When a Xe atom (bonded to 2 F) of intact adsorbed XeF2 on bare monoclinic HfO2(001) (coverage 0.95 per nm²) is calculated with r²SCAN ΔSCF on r²SCAN+rVV10 geometries (remark: its lab check passed, but had no case like this; the surface is metastable, as it has a lower form; at best metastable, as a reacted form is lower; less sure, as electrons probably drifted into a level that the hole pulls down), the Xe 3d5/2 binding energy (referenced to the vacuum level of the adsorbate-free surface, calibrated to one measured line) is 678.01 eV.
When an O atom (bonded to 2 In and 1 Ga at 1.83 to 2.26 Å) in amorphous multicomponent oxide with In, Ga and Zn cations in a mole ratio of 3:1:1 (defect-free, melt-quenched sample 6) is calculated with LAK on r²SCAN geometries (remark: such values missed their lab check; a learned potential made the glass; the sign means little, as η is near 1), the ¹⁷O quadrupole coupling constant (C_Q) is 4.29 MHz.
We ran HISS on the hydrogen-hafnium pair (H_i–Hf_Al) in α-Al2O3 (R-3c, No. 167) (net magnetization 1 μB (q = +1), 0 μB (q = 0)) (remark: one charge is never the lowest (negative U); such values missed their lab check) and found that its vertical PL energy, conduction band electron captured by the defect at q = +1 is 3.79 eV, its vertical electron photoionization energy of the defect in charge state 0 is 7.56 eV, its vertical transition energy for radiative hole capture, initial charge state 0 is 1.88 eV and its vertical excitation energy from the VBM to the defect level, initial charge state +1 is 5.66 eV.
We ran r²SCAN on an O atom (bonded to 2 In and 1 Ga; 2.99 Å from the defect) at an O vacancy holding one H (charge -1; as H on metal; the missing O was bonded to 4 In; nearest metals In at 1.8 Å, In at 1.9 Å, In at 2.1 Å, In at 2.8 Å and Ga at 3.7 Å) in amorphous multicomponent oxide with In, Ga and Zn cations in a mole ratio of 5:1:3 (remark: such values missed their lab check; a learned potential made the glass; it may ionize in a larger cell; metals trap two of the electrons, and in HSE06 such forms are almost never as stable as charge +1) and found that its ¹⁷O quadrupole coupling constant (C_Q) is 4.74 MHz and its asymmetry η_Q of the quadrupole coupling tensor is 0.43.
When an Al atom (in AlCl2; bonded to 2 Cl, and to 3 Ta of the surface) of the adsorbed product of the step AlCl3 → AlCl2* + Cl* on bare Ta(110) (coverage 0.81 per nm²) is calculated with r²SCAN ΔSCF on r²SCAN+rVV10 geometries (remark: its lab check passed, but had no case like this; its calibration, in a metal, may not carry over; the product may have lower forms), the Al 2p3/2 BE (vs. E_F, one-point calibration to experiment) is 73.36 eV.
We ran r²SCAN on the titanium-magnesium pair (Ti_Si–Mg_Si) in 4H-SiC (4H polytype, charge -2, C1 symmetry, local vibrational mode: the 5th highest of 5, mostly of atoms other than the defect's Mg, in a phonon gap) (remark: its lab check passed, but had no case like this) and found that its harmonic vibrational frequency is 679 cm⁻¹, its vibrational frequency in the harmonic approximation with magnesium-26 rather than magnesium-24 in the defect center is 678 cm⁻¹ and its harmonic vibrational frequency with carbon-13 substituted for carbon-12 at a neighbouring site 2.08 Å from the defect's magnesium atom is 663 cm⁻¹.
When CH3CHI* on Br-precovered Mo(110), 5.3 Br nm⁻² (supercell area of 1.12 nm²) is calculated with RPBE//rev-vdW-DF2 (remark: the same calculation in rev-vdW-DF2 missed its lab check on clean surfaces; an adsorbed state may be short-lived), the ΔE_f (vs. CH4(g), HI(g), H2(g)) is 3.94 eV.
When a Ga atom (bonded to 4 O; 2.94 Å from the defect) at interstitial H (charge +1; as a hydroxyl; nearest metals Zn at 2.3 Å, In at 2.6 Å, Ga at 2.8 Å, Zn at 2.9 Å and Ga at 2.9 Å) in amorphous multicomponent oxide with In, Ga and Zn cations in a mole ratio of 1:3:2 is calculated with LAK on r²SCAN geometries (remark: such values missed their lab check; a learned potential made the glass; includes a lasting rearrangement of the glass; the sign means little, as η is near 1), the ⁷¹Ga QCC (C_Q) is 11.1 MHz.
When a C atom (in CO; bonded to O, and to 3 W of the surface) of reacted COS (split into CO (on W) and S (on W)) on bare W(110) (coverage 0.88 per nm²) is calculated with PBEsol ΔSCF on r²SCAN+rVV10 geometries (remark: not checked against measurements; other products may be lower), the C 1s BE shift (adsorbate-free surface WF added, ref. C bound to O and S in COS gas) is -5.47 eV.
When a Si vacancy near the interface of SiO2 on 4H-SiC(1-100) (1.0 Å into the 4H-SiC from interface 1, at a site bonded to 3 C + 1 O) is calculated with HSE (remark: one site in one model; one charge is only metastable; the defect moves or rebonds away from this site; includes a wider rearrangement of the stack; its rebonding leaves an atom further out short of a bond; this method missed its lab check; includes rebonding), the configuration coordinate displacement ΔQ for the -1/-4 transition is 25.8 amu^½ Å.
We ran LC-ωPBE-D3(BJ)/SMD//B3LYP-D4 on the Si-Si bond rupture of SiH(OH)-Si under attack by F⁻ (with NH4⁺) in aqueous solution, on an edge of a ten-atom cage of silicon with H caps, as on a (100) face (cluster model) (3 more waters included explicitly, 1 mol dm⁻³ etchant with its components already associated, proceeds associatively) (remark: this method missed its lab check; B3LYP-D4 and ωB97M-V disagree, so the saddle may be misplaced) and found that its ΔG‡(25 °C, largest rise from reactants or any earlier minimum) is 68.0 kJ/mol and its per-bond log10 TST rate (rate in s⁻¹) for 1 M preassociated etchant at T = 25 °C is 0.9.
When the elementary step HI* → H* + I* on the (110) surface of RhAl terminated by both Al and Rh, pre-covered with 7.9 P per nm² (supercell area of 1.01 nm²) is calculated with r²SCAN+rVV10//rev-vdW-DF2 (remark: the same calculation in rev-vdW-DF2 missed its lab check on clean surfaces' barriers; the layer has a lower arrangement that the search missed; the search may have missed a lower arrangement of the layer; no saddle, as the path falls straight to the products; a reactant or product has no intact minimum), the maximum energy along the proposed reaction path, relative to the gas-phase reactant is -0.49 eV.
When a neutral Se atom on As's site in clean AlAs (110) (1.36 nm² supercell) is calculated with r²SCAN+rVV10 (remark: this method missed its lab check; may include the trapping of the dopant's carrier), the total-energy difference E_surface layer − E_6th layer is -0.82 eV, the total-energy difference E_2nd layer − E_6th layer is -0.14 eV, the ΔE_seg(L6→L3), negative for favourable segregation is -0.33 eV and the E(layer 4) − E(layer 6) is -0.24 eV.
We ran HSE06 (relaxed in HSE06) on F on O's site in amorphous In-Ga-Zn oxide (In:Ga:Zn = 2:3:1) (at an O site originally bonded to Ga at 1.86 Å, Ga at 2.06 Å, In at 2.20 Å, In at 2.23 Å) (remark: a learned potential made the glass; not checked against measurements; one site in one model) and found that its Fermi level, counted upwards from the conduction band minimum, at which the ion takes two electrons and parts into a neutral O vacancy and a distant ion (charge +1) is 0.26 eV.
When the titanium-lanthanum pair (Ti_Hf–La_Zr) in ordered Hf0.5Zr0.5O2 (Pc, No. 7) (ordered alloy, lowest-energy configuration for each charge state) is calculated with HSE (remark: the pair may not be bound; the supercell may bias an open shell's anisotropy; not checked against measurements), the Fermi level above E_V at which the stable charge state changes between -2 and -3, for a hydrostatic volume change of -1.5% is 5.407 eV, the Fermi level above E_V at which the stable charge state changes between -2 and -3, for a hydrostatic volume change of +1.5% is 5.247 eV, the Fermi level above E_V at which the stable charge state changes between -2 and -3, with -2% biaxial strain in the (001) plane is 5.427 eV, the Fermi level above E_V at which the stable charge state changes between -2 and -3, with +2% biaxial strain in the (001) plane is 5.239 eV, the defect level E(-2/-3) − E_v, uniaxially stressed along [100] to -1% strain is 5.309 eV and the defect level E(-2/-3) − E_v, uniaxially stressed along [100] to +1% strain is 5.334 eV.
When an O atom (bonded to 4 In; 3.25 Å from the defect) at interstitial H (charge +1; as a hydroxyl; nearest metals In at 2.6 Å, In at 2.7 Å, In at 2.8 Å, In at 2.9 Å and In at 3.0 Å) in amorphous In-Zn-O with In:Zn = 5:1 is calculated with HSE06 on r²SCAN geometries (remark: such values missed their lab check; a learned potential made the glass), the ¹⁷O quadrupole coupling constant (C_Q) is -3.34 MHz.